Computed values

Q: What does DFT (PBEsol) give for the point defect I_C in 4H-CSi (polytype 4H, h site of the C sublattice, defect charge +3) (remark: from a small supercell, whose images affect the defect strongly)?
A: The I self-force constant along the softest principal axis is 18.7 eV/Å², the middle eigenvalue of the on-site force-constant matrix of I is 18.9 eV/Å² and the on-site IFC of I (stiffest axis) is 18.9 eV/Å².

Q: What does r2SCAN meta-GGA give for the point defect I_P in zinc-blende InP (q = +2)?
A: The direction-independent on-site spring constant k of iodine is 3.8 eV/Å².